With DFT-r2SCAN, we obtain for V2Os (P-3m1) a formation energy of -0.38 eV per atom. With PET-OMat-S+D3(BJ) (machine-learned potential), we obtain for In<sub>2</sub>Ga<sub>2</sub>AlSb<sub>5</sub> (C2) a formation energy of -0.05 eV per atom. Calculations on BaMg<sub>4</sub>GeSi<sub>2</sub> (P4/mmm) with DFT-PBEsol yield a formation energy of -0.36 eV per atom. With PET-OMat-S (machine-learned potential), we obtain for Pd<sub>8</sub>Zn<sub>2</sub>P (C2/m) a formation energy of -0.40 eV per atom.